Computed values

Task: estimate the r²SCAN result for Y5Si3 [I4/mcm].
Answer: lattice constant a 7.574 Å and lattice constant c 13.56 Å

Task: estimate the r²SCAN result for YNbSi [P4/nmm].
Answer: lattice constant a 4.013 Å, lattice constant c 7.754 Å, density 5.581 g/cm³, mean distance to the nearest neighbour 2.811 Å and shortest distance between two atoms 2.732 Å